- wurtzite GaN with Mg on 16.7% of the cation sites and Zr on 16.7% of the cation sites, stress-free, one quasi-random Ga32Mg8Zr8N48 cell: r2SCAN (remark: not checked against measurements) kt2 (electromechanical coupling) 9.0 %
- GaN (wurtzite), La content 33.3% of cation sites, (0001) film, in-plane biaxial strain +3%, a single quasi-random Ga<sub>32</sub>La<sub>16</sub>N<sub>48</sub> configuration: LDA (remark: not checked against measurements) kt2 (electromechanical coupling) 4.3 %
- magnesium- and zirconium-codoped wurtzite AlN, with 16.7% and 16.7% of cation sites occupied, respectively, fully relaxed Al<sub>32</sub>Mg<sub>8</sub>Zr<sub>8</sub>N<sub>48</sub> supercell, one special quasi-random structure: r2SCAN (remark: the same calculation in r2SCAN+rVV10 missed its lab check) kt2 (electromechanical coupling) 16.5 %
- wurtzite AlN with Mg on 37.5% of the cation sites and W on 12.5% of the cation sites, stress-free, one quasi-random Al24Mg18W6N48 cell: HSE06 (remark: the same calculation in r2SCAN+rVV10 missed its lab check) kt2 (electromechanical coupling) 19.6 %
- oxygen-doped wurtzite Al<sub>0.67</sub>Sc<sub>0.33</sub>N (12.5% of the anion sites) with 4.17% compensating cation vacancies, fully relaxed Al<sub>30</sub>Sc<sub>16</sub>N<sub>42</sub>O<sub>6</sub> supercell, one special quasi-random structure: LDA (remark: the same calculation in r2SCAN+rVV10 missed its lab check) kt2 (electromechanical coupling) 26.7 %
- wurtzite GaN with Mg on 25% of the cation sites and Ta on 12.5% of the cation sites, stress-free, one quasi-random Ga30Mg12Ta6N48 cell: r2SCAN (remark: not checked against measurements) kt2 (electromechanical coupling) 4.6 %
- AlN (wurtzite), Dy content 16.7% of cation sites, fully relaxed Al<sub>40</sub>Dy<sub>8</sub>N<sub>48</sub> supercell, one special quasi-random structure: r2SCAN+rVV10 (remark: this method missed its lab check) kt2 (electromechanical coupling) 8.9 %
- Ga<sub>0.75</sub>Sc<sub>0.25</sub>N (wurtzite), B content 16.7% of cation sites, fully relaxed Ga<sub>28</sub>Sc<sub>12</sub>B<sub>8</sub>N<sub>48</sub> supercell, one special quasi-random structure: PBEsol (remark: not checked against measurements) kt2 (electromechanical coupling) 6.1 %
- wurtzite Al0.75Sc0.25N with Be on 2.08% of the cation sites and O on 2.08% of the anion sites, stress-free, one quasi-random Al35Sc12BeN47O cell: r2SCAN (remark: the same calculation in r2SCAN+rVV10 missed its lab check) kt2 (electromechanical coupling) 15.5 %
- Mg/Hf co-substituted wurtzite-type AlN with cation fractions x_Mg = 12.5% and x_Hf = 12.5% and the dopants successively filling adjacent cation planes normal to [0001], Al<sub>36</sub>Mg<sub>6</sub>Hf<sub>6</sub>N<sub>48</sub> supercell, cell shape and volume relaxed to zero stress: r2SCAN+rVV10 (remark: this method missed its lab check) kt2 (electromechanical coupling) 5.9 %
- GaN (wurtzite), In content 33.3% of cation sites, (0001) film, in-plane biaxial strain -1%, a single quasi-random Ga<sub>32</sub>In<sub>16</sub>N<sub>48</sub> configuration: r2SCAN+rVV10 (remark: not checked against measurements) kt2 (electromechanical coupling) 2.0 %
- Al<sub>0.67</sub>Sc<sub>0.33</sub>N (wurtzite), In content 12.5% of cation sites, fully relaxed Al<sub>26</sub>Sc<sub>16</sub>In<sub>6</sub>N<sub>48</sub> supercell, one special quasi-random structure: r2SCAN (remark: the same calculation in r2SCAN+rVV10 missed its lab check) kt2 (electromechanical coupling) 16.9 %